First-principles data

According to r²SCAN, CdZn2 (P6/mmm) has a theoretical VBM–CBM gap of 0.0 eV.